Computed values

LDA predicts that the (11-20) surface of GaBP2 (space group P3m1) (3.5 Å film) (remark: doubtful: it includes the strain energy of another functional's geometry) has a surface energy of 0.57 J/m².
GGA-PBEsol gives a (100) slab of MoCo3 (space group Pmmn) (6.0 Å film) a surface energy of 2.95 J/m².
SevenNet-l3i5 (machine-learned potential) predicts that a (110) slab of L21 DyAu2In (4.9 Å film) has a surface energy of 0.68 J/m².
r²SCAN gives a (110) slab of RuNiCuAl2 (space group I4mm) (4.2 Å film) a surface energy of 2.07 J/m².
optB88-vdW predicts that the (11-20) surface of CoAuIn3 (space group P3m1) (6.7 Å film) (remark: doubtful: it includes the strain energy of another functional's geometry) has a surface energy of 0.85 J/m².
LDA predicts that a (110) slab of Ag2Cu3Al (space group P2/m) (9.4 Å film) (remark: doubtful: it includes the strain energy of another functional's geometry) has a surface energy of 1.45 J/m².
HSE gives the (100) surface of Ta2NbWRu2 (space group Cmmm) (6.7 Å film) (remark: doubtful: it includes the strain energy of another functional's geometry) a surface energy of 2.90 J/m².
r2SCAN+SOC gives a (110) slab of VPd3Cu2 (space group P4/mmm) (11.6 Å film) a surface energy of 1.87 J/m².
GGA-PBEsol gives a (010) slab of ordered InAs0.4Sb0.6 (space group Imm2) (11.2 Å film) a surface energy of 0.44 J/m².
r2SCAN+SOC predicts that a (110) slab of Y5ScAl4 (space group P4/mmm) (5.0 Å film) (remark: doubtful: it includes the strain energy of another functional's geometry) has a surface energy of 1.12 J/m².
SevenNet-0 (machine-learned potential) gives a (001) slab of PtCu2 (space group I41/amd) (22.3 Å film) a surface energy of 1.72 J/m².
MACE-MPA-0 (machine-learned potential) gives a (001) slab of TaO2 (space group P21/c) (5.1 Å film) a surface energy of 0.94 J/m².
HISS predicts that the (100) surface of CsRbPdSe2 (space group Imm2) (15.3 Å film) (remark: doubtful: it includes the strain energy of another functional's geometry) has a surface energy of 0.63 J/m².
r²SCAN predicts that a (100) slab of ZrTi4Ir (space group C2/m) (4.0 Å film) has a surface energy of 2.36 J/m².
GGA-PBEsol predicts that a (11-20) slab of CoCu2 (space group P-6m2) (4.9 Å film) has a surface energy of 2.20 J/m².
HSE predicts that a (110) slab of AuAg6Zn2 (space group C2/m) (11.4 Å film) (remark: doubtful: it includes the strain energy of another functional's geometry) has a surface energy of 0.93 J/m².
HSE predicts that a (100) slab of HfAg3 (space group P4/nmm) (4.8 Å film) (remark: doubtful: it includes the strain energy of another functional's geometry) has a surface energy of 1.33 J/m².
PET-OMat-S (machine-learned potential) predicts that a (100) slab of Ir8Cu (space group I4/mmm) (8.1 Å film) has a surface energy of 2.79 J/m².
r2SCAN+rVV10 predicts that a (010) slab of Fe2CoNi3 (space group Cmmm) (10.4 Å film) has a surface energy of 2.90 J/m².
BLYP predicts that the (010) surface of RbVO3 (space group Pbcm) (22.6 Å film) (remark: doubtful: it includes the strain energy of another functional's geometry) has a surface energy of 0.15 J/m².
MEAM (force field) predicts that a (001) slab of TiNiAl2 (space group Cmcm) (15.6 Å film) has a surface energy of 1.90 J/m².
EAM (force field) predicts that a (100) slab of PtAg2 (space group P2/m) (6.9 Å film) has a surface energy of 1.11 J/m².
MACE-MPA-0 (machine-learned potential) predicts that the (11-20) surface of YPt2Al (space group P63/mmc) (10.8 Å film) has a surface energy of 1.30 J/m².
PET-OMAD-S (machine-learned potential) predicts that a (010) slab of Ba2SrIn2As4 (space group C2/m) (4.3 Å film) has a surface energy of 0.57 J/m².